Calculated properties

* Ta₃Ru [#223]: r2SCAN ΔH_f -0.30 eV atom⁻¹
* Eu2CdZnGe2 [P3m1]: r2SCAN ΔH_f -0.59 eV atom⁻¹
* Zn₂FeNpO₆ [#2]: r2SCAN+U ΔH_f -2.20 eV atom⁻¹
* C₃₂H₂₆N₂ [#2]: r2SCAN+rVV10 ΔH_f 0.03 eV atom⁻¹
* Sn₅F₁₂ [#14]: r2SCAN ΔH_f -2.51 eV atom⁻¹
* C10H10Cl2N2O2 [P21]: r2SCAN+rVV10 ΔH_f -0.20 eV atom⁻¹
* C₅H₁₅Cl₂NPW [#2]: r2SCAN+rVV10 ΔH_f -0.32 eV atom⁻¹
* RbInUCl₆ [#163]: r2SCAN+U ΔH_f -1.90 eV atom⁻¹